Simulation summary

InGaZnO4 quenched into the amorphous state at 270 K ps⁻¹, O atom (bonded to 2 In, 1 Ga and 1 Zn; 3.82 Å from the defect) at interstitial H (charge -1; as a hydroxyl; nearest metals Ga at 2.5 Å, Ga at 2.6 Å, Zn at 2.6 Å, In at 2.7 Å and Ga at 2.8 Å) by r²SCAN (remark: not checked against measurements; a learned potential made the glass; it may ionize in a larger cell; metals trap two of the electrons, and in HSE06 such forms are almost never as stable as charge +1; includes a lasting rearrangement of the glass; without the cell's charged background, about 0.2 eV higher per unit of positive charge; with the core hole its sign may differ) → initial-state oxygen 1s core-electron binding energy minus its mean value in the film without defects 0.57 eV, initial-state contribution to the O 1s binding energy shift, referenced to the same atom with no defect present 0.07 eV